Computed values

When holes in PdLuAs (P-62m, No. 189) is calculated with HSE06 + SOC, the Seebeck coefficient at 600 K and a carrier concentration of 1e+18 cm⁻³ is -1 μV/K, the Seebeck coefficient at 600 K and a carrier concentration of 1e+19 cm⁻³ is 0 μV/K, the Seebeck coefficient at 600 K and a carrier concentration of 1e+20 cm⁻³ is 7 μV/K and the Seebeck coefficient at 600 K and a carrier concentration of 1e+21 cm⁻³ is 41 μV/K.
We ran DFT (r2SCAN) on CdC7H2O6·3H2O (P1) (remark: without LO-TO splitting) and found that its highest optical phonon frequency at Γ is 3712 1/cm.
When AlGaMgS4 (I-4, No. 82) (at 600 K) is calculated with DFT (r2SCAN), the κL is 5.4 W/mK, the κ_lat without phonon-isotope scattering is 5.4 W/mK, the lattice thermal conductivity κL for 100 nm grains is 3.4 W/mK, the lattice contribution to the thermal diffusivity is 3.0 mm²/s, the constant-volume heat capacity is 1.80 MJ/(m³ K) and the heat-capacity-weighted phonon–phonon linewidth in per cent of frequency is 1.8.
When BaZn2B2O6 (P-1, No. 2) is calculated with DFT (r2SCAN), the optical dielectric constant is 2.93, the lattice contribution to the static dielectric constant is 8.67, the index of refraction is 1.71, the refractive index anisotropy (Δn) is 0.106, the reflectance in the transparent region below the gap is 0.069 and the electronic dipole polarizability is 13.8 Å³ per formula unit.